Computed values

r²SCAN run on Ge-doped InAs (F-43m, 5.6×10²⁰ cm⁻³, 3.12% of As sites substituted), periodic dopant array, charge state q = 0, cell fixed to the undoped r2SCAN+rVV10 lattice, no SOC (remark: not checked against measurements) finished: dopant scattering potential for holes (rms matrix element times cell volume, between states 0.52 Å⁻¹ apart and 0.24 eV from the band edge) = 86 eV Å³
r²SCAN run on In-doped Si3Ge (P-4m2, 2.08% of Ge sites substituted, 2.5×10²⁰ cm⁻³), neutral dopants arranged periodically in an ordered alloy, fixed undoped r2SCAN cell, without spin-orbit interaction (remark: not checked against measurements) finished: dopant scattering potential for holes (rms matrix element times cell volume, between states 0.40 Å⁻¹ apart and 0.08 eV from the band edge) = 340 eV Å³
LAK on r2SCAN+rVV10 geometries run on 2H-WS2 (P63/mmc) with Ta on 12.5% of the W sites (2.3×10²¹ cm⁻³), bulk layered crystal, periodic array of neutral dopants, at the undoped r2SCAN+rVV10 lattice, no spin-orbit coupling (remark: not checked against measurements) finished: dopant scattering potential for holes (rms matrix element times cell volume, between states 1.14 Å⁻¹ apart and 0.96 eV from the band edge) = 83 eV Å³
r²SCAN run on In-doped Si3Ge (P-4m2, 6.25% of Ge sites substituted, 7.5×10²⁰ cm⁻³), neutral dopants arranged periodically in an ordered alloy, fixed undoped r2SCAN cell, without spin-orbit interaction (remark: not checked against measurements) finished: dopant scattering potential for holes (rms matrix element times cell volume, between states 0.57 Å⁻¹ apart and 0.32 eV from the band edge) = 140 eV Å³
LAK on r2SCAN geometries run on B-doped SiGe (F-43m, 2.2×10²⁰ cm⁻³, 0.926% of Ge sites substituted), neutral dopants arranged periodically in an ordered alloy, fixed undoped r2SCAN cell, without spin-orbit interaction (remark: not checked against measurements) finished: dopant scattering potential for holes (rms matrix element times cell volume, between states 0.38 Å⁻¹ apart and 0.14 eV from the band edge) = 47 eV Å³
LAK on r2SCAN geometries run on Mg-doped GaN (P63mc, 2.08% of Ga sites substituted, 9.2×10²⁰ cm⁻³), neutral dopants on a regular lattice, r2SCAN cell of the dopant-free crystal, SOC off (remark: not checked against measurements) finished: dopant scattering potential for holes (rms matrix element times cell volume, between states 0.61 Å⁻¹ apart and 0.17 eV from the band edge) = 30 eV Å³
LAK on r2SCAN geometries run on SiGe (F-43m) with Ga on 3.12% of the Si sites (7.3×10²⁰ cm⁻³), ordered alloy, periodic array of neutral dopants, at the undoped r2SCAN lattice, no spin-orbit coupling (remark: not checked against measurements) finished: dopant scattering potential for holes (rms matrix element times cell volume, between states 0.57 Å⁻¹ apart and 0.34 eV from the band edge) = 75 eV Å³
TASK on r2SCAN geometries run on B-doped Si3Ge (P-4m2, 0.694% of Si sites substituted, 2.5×10²⁰ cm⁻³), ordered alloy, periodic array of neutral dopants, site beside 4 Si, at the undoped r2SCAN lattice, site symmetry -42m, no spin-orbit coupling (remark: not checked against measurements; another form is close in energy, and other methods may prefer it) finished: dopant scattering potential for holes (rms matrix element times cell volume, between states 0.40 Å⁻¹ apart and 0.08 eV from the band edge) = 99 eV Å³
TASK on r2SCAN geometries run on 3C-SiC (F-43m) with Al on 0.926% of the C sites (4.5×10²⁰ cm⁻³), periodic array of neutral dopants, at the undoped r2SCAN lattice, no spin-orbit coupling (remark: not checked against measurements) finished: dopant scattering potential for holes (rms matrix element times cell volume, between states 0.48 Å⁻¹ apart and 0.05 eV from the band edge) = 86 eV Å³
LAK on r2SCAN geometries run on In-doped SiGe (F-43m, 7.3×10²⁰ cm⁻³, 3.12% of Ge sites substituted), neutral dopants arranged periodically in an ordered alloy, fixed undoped r2SCAN cell, without spin-orbit interaction (remark: not checked against measurements) finished: dopant scattering potential for holes (rms matrix element times cell volume, between states 0.57 Å⁻¹ apart and 0.34 eV from the band edge) = 120 eV Å³
TASK on r2SCAN geometries run on Mg-doped GaAs (F-43m, 8.1×10²⁰ cm⁻³, 3.7% of Ga sites substituted), neutral dopants on a regular lattice, r2SCAN cell of the dopant-free crystal, SOC off (remark: not checked against measurements) finished: dopant scattering potential for holes (rms matrix element times cell volume, between states 0.64 Å⁻¹ apart and 0.34 eV from the band edge) = 28 eV Å³
TASK on r2SCAN geometries run on Be-doped GaN (P63mc, 1.39% of Ga sites substituted, 6.1×10²⁰ cm⁻³), neutral dopants on a regular lattice, r2SCAN cell of the dopant-free crystal, SOC off (remark: not checked against measurements) finished: dopant scattering potential for holes (rms matrix element times cell volume, between states 0.40 Å⁻¹ apart and 0.08 eV from the band edge) = 46 eV Å³
r²SCAN run on B-substituted 3C-SiC (F-43m, 0.926% of the Si sublattice, dopant concentration 4.5×10²⁰ cm⁻³), neutral dopants on a regular lattice, r2SCAN cell of the dopant-free crystal, SOC off (remark: not checked against measurements) finished: dopant scattering potential for holes (rms matrix element times cell volume, between states 0.48 Å⁻¹ apart and 0.05 eV from the band edge) = 54 eV Å³
HSE06 on r2SCAN geometries run on Si3Ge (P-4m2) with B on 3.12% of the Ge sites (3.8×10²⁰ cm⁻³), ordered alloy, periodic array of neutral dopants, at the undoped r2SCAN lattice, no spin-orbit coupling (remark: not checked against measurements) finished: dopant scattering potential for holes (rms matrix element times cell volume, between states 0.49 Å⁻¹ apart and 0.25 eV from the band edge) = 15 eV Å³
LAK on r2SCAN geometries run on Ga-doped SiGe (F-43m, 2.2×10²⁰ cm⁻³, 0.926% of Si sites substituted), neutral dopants arranged periodically in an ordered alloy, fixed undoped r2SCAN cell, without spin-orbit interaction (remark: not checked against measurements) finished: dopant scattering potential for holes (rms matrix element times cell volume, between states 0.38 Å⁻¹ apart and 0.14 eV from the band edge) = 110 eV Å³
LAK on r2SCAN+rVV10 geometries run on hexagonal 2H-WS2 (P63/mmc) with S sites 1.56% occupied by As (5.7×10²⁰ dopants/cm³), layered bulk crystal, periodic neutral dopants, pristine r2SCAN+rVV10 cell, no SOC (remark: not checked against measurements) finished: dopant scattering potential for holes (rms matrix element times cell volume, between states 0.57 Å⁻¹ apart and 0.52 eV from the band edge) = 60 eV Å³
TASK on r2SCAN geometries run on InAs (space group F-43m) doped with Zn to 1.1×10²¹ cm⁻³ (6.25% substitution of In), periodic dopant array, charge state q = 0, cell fixed to the undoped r2SCAN+rVV10 lattice, no SOC (remark: not checked against measurements) finished: dopant scattering potential for holes (rms matrix element times cell volume, between states 0.73 Å⁻¹ apart and 0.26 eV from the band edge) = 42 eV Å³
LAK on r2SCAN geometries run on Al-doped Si3Ge (P-4m2, 1.5×10²¹ cm⁻³, 4.17% of Si sites substituted), ordered alloy, periodic array of neutral dopants, site beside 2 Si and 2 Ge, at the undoped r2SCAN lattice, site symmetry mm2, no spin-orbit coupling (remark: not checked against measurements; another form is close in energy, and other methods may prefer it) finished: dopant scattering potential for holes (rms matrix element times cell volume, between states 0.81 Å⁻¹ apart and 0.34 eV from the band edge) = 110 eV Å³
TASK on r2SCAN geometries run on Mg-doped InAs (F-43m, 2.8×10²⁰ cm⁻³, 1.56% of In sites substituted), periodic dopant array, charge state q = 0, cell fixed to the undoped r2SCAN+rVV10 lattice, no SOC (remark: not checked against measurements) finished: dopant scattering potential for holes (rms matrix element times cell volume, between states 0.45 Å⁻¹ apart and 0.17 eV from the band edge) = 20 eV Å³
LAK on r2SCAN geometries run on GaAs (F-43m) with Be on 3.12% of the Ga sites (6.9×10²⁰ cm⁻³), periodic array of neutral dopants, at the undoped r2SCAN lattice, no spin-orbit coupling (remark: not checked against measurements) finished: dopant scattering potential for holes (rms matrix element times cell volume, between states 0.55 Å⁻¹ apart and 0.27 eV from the band edge) = 21 eV Å³
LAK on r2SCAN geometries run on InP (F-43m) with Mg on 6.25% of the In sites (1.2×10²¹ cm⁻³), periodic array of neutral dopants, at the undoped r2SCAN+rVV10 lattice, no spin-orbit coupling (remark: not checked against measurements) finished: dopant scattering potential for holes (rms matrix element times cell volume, between states 0.76 Å⁻¹ apart and 0.25 eV from the band edge) = 24 eV Å³
LAK on r2SCAN geometries run on Ga-doped SiGe (F-43m, 3.7×10²⁰ cm⁻³, 1.56% of Si sites substituted), neutral dopants arranged periodically in an ordered alloy, fixed undoped r2SCAN cell, without spin-orbit interaction (remark: not checked against measurements) finished: dopant scattering potential for holes (rms matrix element times cell volume, between states 0.49 Å⁻¹ apart and 0.26 eV from the band edge) = 57 eV Å³
HSE06 on r2SCAN geometries run on Ga-doped Ge (Fd-3m, 3.12 at.% substitutional Ga, 1.4×10²¹ cm⁻³), periodically repeated neutral dopants, lattice constants fixed at the undoped r2SCAN values, no SOC, L-point conduction band edge (remark: not checked against measurements) finished: dopant scattering potential for holes (rms matrix element times cell volume, between states 0.78 Å⁻¹ apart and 0.40 eV from the band edge) = 73 eV Å³
TASK on r2SCAN geometries run on GaAs (F-43m) with Be on 3.7% of the Ga sites (8.1×10²⁰ cm⁻³), periodic array of neutral dopants, at the undoped r2SCAN lattice, no spin-orbit coupling (remark: not checked against measurements) finished: dopant scattering potential for holes (rms matrix element times cell volume, between states 0.64 Å⁻¹ apart and 0.34 eV from the band edge) = 13 eV Å³
LAK on r2SCAN geometries run on Be-doped InAs (F-43m, 5.6×10²⁰ cm⁻³, 3.12% of In sites substituted), periodic dopant array, charge state q = 0, cell fixed to the undoped r2SCAN+rVV10 lattice, no SOC (remark: not checked against measurements) finished: dopant scattering potential for holes (rms matrix element times cell volume, between states 0.52 Å⁻¹ apart and 0.24 eV from the band edge) = 37 eV Å³
TASK on r2SCAN geometries run on Ge (Fd-3m) doped with 0.781 at.% substitutional Al (3.4×10²⁰ cm⁻³), periodically repeated neutral dopants, lattice constants fixed at the undoped r2SCAN values, no SOC, L-point conduction band edge (remark: not checked against measurements) finished: dopant scattering potential for holes (rms matrix element times cell volume, between states 0.48 Å⁻¹ apart and 0.28 eV from the band edge) = 42 eV Å³
TASK on r2SCAN geometries run on Al-doped Si3Ge (P-4m2, 1.04% of Si sites substituted, 3.8×10²⁰ cm⁻³), ordered alloy, periodic array of neutral dopants, site beside 2 Si and 2 Ge, at the undoped r2SCAN lattice, site symmetry mm2, no spin-orbit coupling (remark: not checked against measurements; another form is close in energy, and other methods may prefer it) finished: dopant scattering potential for holes (rms matrix element times cell volume, between states 0.49 Å⁻¹ apart and 0.25 eV from the band edge) = 52 eV Å³
LAK on r2SCAN geometries run on Ga-substituted 3C-SiC (F-43m, 1.56% of the C sublattice, dopant concentration 7.6×10²⁰ cm⁻³), neutral dopants on a regular lattice, r2SCAN cell of the dopant-free crystal, SOC off (remark: not checked against measurements) finished: dopant scattering potential for holes (rms matrix element times cell volume, between states 0.62 Å⁻¹ apart and 0.14 eV from the band edge) = 25 eV Å³
LAK on r2SCAN geometries run on SiGe (F-43m) with B on 1.56% of the Si sites (3.7×10²⁰ cm⁻³), ordered alloy, periodic array of neutral dopants, at the undoped r2SCAN lattice, no spin-orbit coupling (remark: not checked against measurements) finished: dopant scattering potential for holes (rms matrix element times cell volume, between states 0.49 Å⁻¹ apart and 0.26 eV from the band edge) = 22 eV Å³
LAK on r2SCAN+rVV10 geometries run on hexagonal MoS2 (2H, P63/mmc) with 12.5% Ta occupancy of the Mo site (2.3×10²¹ Ta atoms/cm³), layered bulk crystal, periodic neutral dopants, pristine r2SCAN+rVV10 cell, no SOC (remark: not checked against measurements) finished: dopant scattering potential for holes (rms matrix element times cell volume, between states 1.14 Å⁻¹ apart and 0.90 eV from the band edge) = 68 eV Å³
r²SCAN run on Si-doped GaAs (F-43m, 8.1×10²⁰ cm⁻³, 3.7% of As sites substituted), neutral dopants on a regular lattice, r2SCAN cell of the dopant-free crystal, SOC off (remark: not checked against measurements) finished: dopant scattering potential for holes (rms matrix element times cell volume, between states 0.64 Å⁻¹ apart and 0.34 eV from the band edge) = 47 eV Å³
TASK on r2SCAN geometries run on Zn-doped GaN (P63mc, 2.08% of Ga sites substituted, 9.2×10²⁰ cm⁻³), neutral dopants on a regular lattice, r2SCAN cell of the dopant-free crystal, SOC off (remark: not checked against measurements) finished: dopant scattering potential for holes (rms matrix element times cell volume, between states 0.61 Å⁻¹ apart and 0.17 eV from the band edge) = 61 eV Å³